* tetragonal LaBaB₁₂ (P4/mmm, No. 123): r²SCAN color coordinate L* 58, a* value -8, yellowness (b*) -5, C*_ab 9